amorphous Si3N4 surface with 4.3 NH2 nm⁻² and 4.3 NH nm⁻², reaction N-H* + RuCpEt(CO)2 → N-RuEt(CO)2* + CpH (RuCpEt(CO)2 = dicarbonyl(cyclopentadienyl)(ethyl)ruthenium), 1.16 nm² slab cell, gas phase at 10 Pa by transition-state theory on HSE06-D3(BJ)//r2SCAN+rVV10 (remark: r2SCAN+rVV10 missed its lab check on sticking probabilities; a higher saddle may lie on the way; its edge-sharing tetrahedra may be unusually reactive; one patch of a glass that a learned potential made; the slab has a lower form) → base-10 logarithm of the per-site net rate in s⁻¹ at 150 °C, assuming no competing reactions -10.7, base-10 logarithm of the per-site net rate in s⁻¹ at 250 °C, assuming no competing reactions -9.0, base-10 logarithm of the per-site net rate in s⁻¹ at 350 °C, assuming no competing reactions -7.8, base-10 logarithm of the per-site net rate in s⁻¹ at 450 °C, assuming no competing reactions -6.9
amorphous SiO2 surface with an OH density of 4.1 nm⁻², reaction W(CO)6 → W(CO)5* + CO at a full inhibitor layer of (dimethylamino)trimethylsilane (bound by SiMe3(NMe2) + H* → SiC3H9* + C2H7N; 2.8 per nm²), 1.45 nm² slab cell, gas phase at 10 Pa by transition-state theory on optB88-vdW//r2SCAN+rVV10 (remark: not checked against measurements; an unconfirmed saddle; one patch of a glass that a learned potential made; the slab has a lower form; with estimated vibrations) → base-10 logarithm of the per-site net rate in s⁻¹ at 150 °C, assuming no competing reactions -17.8, base-10 logarithm of the per-site net rate in s⁻¹ at 250 °C, assuming no competing reactions -14.5, base-10 logarithm of the per-site net rate in s⁻¹ at 350 °C, assuming no competing reactions -12.3
clean (110) surface of tungsten, reaction SiH3(NSi2H6) → SiH2(NSi2H6)* + H* at a full inhibitor layer of aniline (bound by aniline → C6H6N* + ½ H2; 2.0 per nm²), less one molecule per cell,, 1.48 nm² slab cell, gas phase at 10 Pa by transition-state theory on r2SCAN+rVV10 (remark: not checked against measurements; assumes that the H is carried off; with estimated vibrations) → base-10 logarithm of the per-site net rate in s⁻¹ at 150 °C, assuming no competing reactions 4.4, base-10 logarithm of the per-site net rate in s⁻¹ at 250 °C, assuming no competing reactions 4.3, base-10 logarithm of the per-site net rate in s⁻¹ at 350 °C, assuming no competing reactions 4.3
clean (0001) surface of ruthenium, reaction C4H11OSi* + H2O → SiMe3(OMe) + OH* at a full inhibitor layer of methoxytrimethylsilane (bound by SiMe3(OMe) → SiC4H11O* + ½ H2; 2.5 per nm²), 1.57 nm² slab cell, gas phase at 10 Pa by transition-state theory on optB88-vdW//r2SCAN+rVV10 (remark: r2SCAN+rVV10 missed its lab check on layers' densities and losses; includes a rearrangement of the surface; some of the layer's molecules broke further as it was packed; the loss may only thin the layer) → base-10 logarithm of the per-site net rate in s⁻¹ at 150 °C, assuming no competing reactions -2.3, base-10 logarithm of the per-site net rate in s⁻¹ at 250 °C, assuming no competing reactions -1.5, base-10 logarithm of the per-site net rate in s⁻¹ at 350 °C, assuming no competing reactions -0.9, base-10 logarithm of the per-site net rate in s⁻¹ at 450 °C, assuming no competing reactions -0.5